NaLiHg [P-6m2], Cu incorporated on the Li sublattice, 1 of 12 replaced by GGA-PBE → electronic density of states near the Fermi level (within about 0.4 eV) 0.463 states/eV per atom